Computed values

structural model 4 of the Si(001)/SiO2 interface, Si dangling bond (backed by three Si, a centre of the Pb family) near the interface, d_int = 1.3 Å (in Si, from interface #1) | TASK (remark: one site in one model; shallow levels aren't counted) | stable charge state q for E_F = E_V (Si): 0.00 e | stable charge state at the Si CBM: -1 e
HfO2/SiO2 on a Si(110) substrate, Si dangling bond (backed by three Si, a centre of the Pb family) near the interface, 0.8 Å beneath the top (110) surface of Si in contact with SiO2, interface 1 | HSE06 (remark: one site in one model; shallow levels aren't counted) | stable charge state q for E_F = E_V (Si): 1 e | stable charge state at the Si CBM: -1 e